DFT results

PET-OMat-S (machine-learned potential) predicts that AgCdGaSe3 (Cm) has a V/N of 27.2 Å3/atom.

DFT (PBEsol) predicts that Co2Ga3Mn (P4/mmm) (biaxially strained by -3.6% in the (110) plane) has a V/N of 11.4 Å3/atom.